At the DD-r2SCAN level, Y_Zr-V_O in m-ZrO2 (most stable geometry for each charge state) (remark: not checked against measurements) shows a charge-state +1 relaxation volume, Fermi level pinned to the valence band edge of 4.6 Å3, a trace of the relaxation volume tensor for q = +1, E_F at the CBM of 4.9 Å3, a change in formation energy per unit tensile biaxial strain in the (001) plane for charge state +1 with the Fermi level at the valence band maximum of -40 meV/% and a dE^f/dε under [100] uniaxial tension, charge state +1, E_F = E_V of -4 meV/%. According to r2SCAN+rVV10, polar orthorhombic (Pca21) ZrO2 with Gd on 12.5% of the cation sites and compensating vacancies on 3.12% of the O sites ((001) film at +2% biaxial strain, one quasi-random Zr28Gd4O62 cell, single domain, axis 1 the long one and 3 along the polarization as counted from fluorite) (remark: not checked against measurements; a more distorted form of the stress-free polar phase is lower) has a stiffness matrix element C44 of 69 GPa, a stiffness matrix element C55 of 55 GPa and a stiffness matrix element C66 of 83 GPa. At the optB88-vdW//rev-vdW-DF2 level, the reaction AlH(CH3)2* → AlH(CH3)* + CH3* on Al-terminated RuAl(100) precovered with 11.2 CO per nm² (slab area 1.07 × 10⁻¹⁴ cm² per cell) (remark: the same calculation in rev-vdW-DF2 missed its lab check on clean surfaces' barriers; the layer rearranges into a higher form than its reference, and a lower one may exist; an adsorbed state may be short-lived; the barrier may be too low, as DFT didn't follow the whole path) shows an E_TS − E(separately adsorbed products) of 1.18 eV. At the HSE06 level, H_i point defect near the interface of a-HfO2 on a-In2O3 (2.3 Å inside a-In2O3 from interface 1, coordinated by 1 O (q = +1) or 2 In (q = -1)) (remark: one site in one model) shows a net spin magnetic moment in charge state +1 of 0.00 μB, a length of the shortest bond formed by the H atom, with O, charge state +1 of 0.972 Å and a net atomic charge on the H atom from IAO population analysis, charge state +1 of 0.38 e. At the r2SCAN level, Al impurity at the coincidence interface of (110)-oriented Mo and (0001)-oriented Ti (one solute atom per 1.05 nm², with Ti strained 1.4% and -0.6% to fit a 15:14 surface-cell match at 0.4° rotation) (remark: not checked against measurements; an idealized interface, with no sites tried inside the Ti; the partner has distorted; a lower, rearranged form isn't counted; may depend strongly on the coverage; the host has moments that may be an artifact) shows an E_seg^FS, solute from a bulk substitutional site in Mo to the Mo fracture surface (negative = binding) of -0.76 eV. At the HSE06 level, a Si dangling bond (backed by three C) near the interface of nitrided SiO2 on the polar faces of 4H-SiC (0.7 Å into the 4H-SiC from interface 1, the Si face, (0001), of 4H-SiC against nitrided SiO2, total charge +1, reaction: Si-H → bare Si + H on a nearby anion) (remark: one path at one site in one model; this method missed its lab check) shows a reverse reaction barrier of 0.97 eV. According to optB86b-vdW on r2SCAN geometries, Be solute in Ni3Si (Pm-3m, no. 221) (chemical-potential range limited by precipitation of the pure elements or by vacancies forming spontaneously, without other compounds as competing phases) (remark: the same calculation in r2SCAN missed its lab check; this route is in doubt) has an equilibrium activation energy Q for diffusion via Ni vacancies in the Ni-rich limit, measured from its lowest-energy site of 2.87 eV and a Si-rich equilibrium activation enthalpy of diffusion via V_Ni, with its most stable site as the zero of energy of 1.88 eV. At the ωB97M-V/SMD//B3LYP-D4 level, the aqueous cleavage of the Si-H bond of Si(OSiH3)(SiH3)2-H (a cluster model of silicon's native oxide) by water (helped by H3PO4) (3 further explicit waters, etchant at 1 mol/L, associative path) (remark: this method missed its lab check) shows an activation free energy at 25 °C (largest rise from the reactants or any earlier minimum) of 104.2 kJ/mol, a log10 k (Eyring, per bond, k in s⁻¹, 25 °C, 1 M etchant) of -5.5 and a log_10 of the per-bond second-order Eyring rate constant (M⁻¹ s⁻¹) at 25 °C in the dilute limit of -5.5. According to HSE06 ΔSCF on r2SCAN+rVV10 geometries, a surface O atom (bonded to 2 H and Hf; donating an H bond to O; 0.1 Å below the adsorbate-free surface's top heavy atom) beside reacted SiI4 (split into I3Si (on O) and I (on Hf)) on amorphous HfO2 with 6.7 OH per nm² (coverage 0.84 per nm²) (remark: its lab check passed, but had no case like this; one small patch, and a learned potential made the glass; other products may be lower) has an O 1s binding energy (referenced to the vacuum level of the adsorbate-free surface, calibrated to one measured line) of 538.54 eV and an O 1s CLS relative to the substrate component of 4.19 eV. According to r2SCAN+rVV10, calcium- and silicon-codoped wurtzite GaN, with 16.7% and 16.7% of cation sites occupied, respectively ((0001) film, ε_xx = ε_yy = 0%, single SQS cell (Ga32Ca8Si8N48)) (remark: not checked against measurements) has a cell length a of 3.233 Å and a lattice constant c of 5.205 Å. According to PBEsol on r2SCAN geometries, a single Mo impurity atom in amorphous BN with sp² bonding (Fermi level in the centre of the gap) (remark: not checked against measurements; the glass is a bond-switching model; this method may prefer other sites) has a most stable charge state of 1 e. According to r2SCAN+rVV10, the etch step (*C)2(*CH)CH + O(g) → (*C)2(*CH)C• + OH(g) (O• taking H) on diamond(100)-(2×1) surface whose dimer atoms each carry one H (periodic surface cell, 1.01 nm² in area) (remark: this method missed its lab check on barriers; a spin crossing wasn't calculated; no saddle was found; other bonds change too; semilocal DFT tends to lower or remove radicals' barriers) has a max_(i<j) (E_j − E_i) along the reaction path, including desorption of 1.11 eV. At the r2SCAN with HSE06 band edges level, Br_O in cubic Sc2O3 (remark: this method missed its lab check on levels) shows a ZPL energy for hole capture by the 0 charge state of 4.82 eV, a lattice reorganization energy λ (h⁺ capture, initial q = 0) of 1.00 eV, a mean phonon energy ħω for hole capture at q = 0 of 61 meV, a lower limit on the Huang–Rhys factor for hole capture by a center of charge 0 of 16.5, a classical barrier height E_b for nonradiative h⁺ capture at q = 0 of 3.63 eV and a 300 K emission peak width (FWHM) for capture of a VBM hole by the 0 charge state of 0.64 eV. At the HSE06-D3(BJ)//r2SCAN+rVV10 level, the reaction PH2* + H* → PH* + H2(g) (elimination from an adsorbed fragment; the group's H leaves with the other site's H) at two bonded surface atoms (Ga-PH2 and Sb-H) on otherwise unpassivated GaSb(110) surface (slab model with a 1.58 nm² lateral cell) (remark: not checked against measurements; a higher saddle may lie on the way) shows an activation barrier of 1.64 eV and a barrier for the back reaction of the adsorbed products of 1.18 eV. At the r2SCAN+rVV10 level, a wurtzite Al0.67Sc0.33N(0001) capacitor with short-circuited Rh(111) electrodes (8 cation planes thick, ordered alloy with zigzag chains of the rarer cation, fcc Rh strained to fit the film, abrupt single-domain model, polarized from bottom to top, with one N moved from the film's outermost layer into the electrode at the top interface, one per 83 Å², neutral cell, planes counted from the interface that the polarization points away from) (remark: not checked against measurements) shows a defect-induced band-edge shift in cation plane 1 (referenced to E_F) of -0.02 eV, a defect-induced band-edge shift in cation plane 2 (referenced to E_F) of -0.07 eV, a defect-induced band-edge shift in cation plane 3 (referenced to E_F) of -0.13 eV, a defect-induced band-edge shift in cation plane 4 (referenced to E_F) of -0.20 eV, a defect-induced band-edge shift in cation plane 5 (referenced to E_F) of -0.28 eV and a defect-induced band-edge shift in cation plane 6 (referenced to E_F) of -0.31 eV. At the r2SCAN level, the recoil ejection of Ru from the surface of initially clean Ru(0001) with 1.3 O atoms added per nm² (kick along the outward normal to Ru, 9 Ru-Ru and 1 Ru-O bonds to the surface, 1.09 Å below the highest atom, 0.76 nm² cell at 0 K) shows an average Ru-Ru bond length to the surface before the kick of 2.71 Å, an interatomic distance in the Ru–O bond to the surface before momentum transfer of 2.00 Å, an atoms-in-molecules (AIM) charge on the kicked Ru before the impulse of 0.21 e, an average net atomic charge (Bader) per O atom bonded to it before the recoil is applied of -0.86 e and an average net atomic charge (Bader) per Ru atom bonded to it before the recoil is applied of 0.05 e.